## gaseous MgCp2(OH2), name: aquabis(cyclopentadienyl)magnesium
ωB97M-V//ωB97X-D3(BJ) results
change in the cation's energy on relaxing from the neutral's geometry: -0.37 eV